Simulation summary

Mg3Zn3S2Se2Te2 (C2); mBEEF (remark: doubtful); direction-averaged hole mass m_h (harmonic mean): 0.457 m₀
N₂WZn (No. 194); r2SCAN; direction-averaged hole mass m_h (harmonic mean): 0.644 m₀
Ge₃SeSn₂Te₄ (No. 160); TM; direction-averaged hole mass m_h (harmonic mean): 0.357 m₀
BaHfN₂ (No. 122); PBEsol; direction-averaged hole mass m_h (harmonic mean): 0.798 m₀; VRH shear modulus G: 30.47 GPa; Young's modulus (Voigt–Reuss–Hill average): 82.11 GPa; elastic stiffness constant C11: 187.3 GPa; elastic stiffness constant C12: 68.57 GPa; elastic stiffness constant C13: 75.63 GPa
Cd₄MgSe₂Te₃ (No. 44); r2SCAN+rVV10; direction-averaged hole mass m_h (harmonic mean): 0.308 m₀
CaMg₅Se₆ (No. 8); PBEsol (remark: doubtful); direction-averaged hole mass m_h (harmonic mean): 0.677 m₀
SrCaMo2O8 (I-4); WC; direction-averaged hole mass m_h (harmonic mean): 2.339 m₀
MgHg2Zn2Te5 (Imm2); LDA; direction-averaged hole mass m_h (harmonic mean): 0.130 m₀
O₈Pb₄SiSn₂ (No. 119); r2SCAN+rVV10; direction-averaged hole mass m_h (harmonic mean): 0.816 m₀
Al₂Te₆Zn₃ (No. 146); mTASK; direction-averaged hole mass m_h (harmonic mean): 0.628 m₀
ZrW₂O₈ (zirconium tungstate) (No. 164); vdW-DF-cx+U (remark: doubtful); direction-averaged hole mass m_h (harmonic mean): 3.370 m₀
BaLa2O4 (Fd-3m); r2SCAN; direction-averaged hole mass m_h (harmonic mean): 1.342 m₀
ordered AlP₀.₆As₀.₄ (No. 44); PBEsol+D3; direction-averaged hole mass m_h (harmonic mean): 0.332 m₀
Na₂NbO₄Rb (No. 121); TASK (remark: doubtful); direction-averaged hole mass m_h (harmonic mean): 4.585 m₀
Ag₄I₅Li (No. 166); EV93 (remark: doubtful); direction-averaged hole mass m_h (harmonic mean): 0.915 m₀
H₂La₂SSe (No. 164); PBEsol; direction-averaged hole mass m_h (harmonic mean): 0.856 m₀; VRH shear modulus G: 55.32 GPa; Young's modulus (Voigt–Reuss–Hill average): 135.7 GPa; elastic stiffness constant C11: 164.9 GPa; elastic stiffness constant C12: 47.09 GPa
Ag₂Al₂SSe₃ (No. 5); LDA; direction-averaged hole mass m_h (harmonic mean): 0.385 m₀; energy of mixing ΔE_mix (reference states: AgAlSe₂ and AgAlS₂, both in space group I4̄2d): 2.700 meV/atom
Ba₂AlNbO₆ (barium aluminum niobate) (No. 225); AM05 (remark: doubtful); direction-averaged hole mass m_h (harmonic mean): 1.214 m₀
ordered Mg₀.₂Zn₀.₈Te (No. 82); r2SCAN; direction-averaged hole mass m_h (harmonic mean): 0.268 m₀; highest phonon frequency at q = 0 for the cell used in the calculation: 254.2 cm-1
AuO₃V (No. 148); BLYP; direction-averaged hole mass m_h (harmonic mean): 1.656 m₀; highest phonon frequency at q = 0 for the cell used in the calculation: 740.3 cm-1
MgMn₂Se₂Te (No. 44); r2SCAN+rVV10 (remark: not the ground state); direction-averaged hole mass m_h (harmonic mean): 0.337 m₀; largest atomic spin magnetic moment: 4.508 Bohr magnetons
Cs₂GeHgSe₄ (No. 121); r2SCAN; direction-averaged hole mass m_h (harmonic mean): 0.766 m₀
Li₂MgSe₄Ti (No. 82); r2SCAN+D3(BJ)-ATM; direction-averaged hole mass m_h (harmonic mean): 1.223 m₀
GeN₄SiSn (No. 74); r2SCAN; direction-averaged hole mass m_h (harmonic mean): 0.626 m₀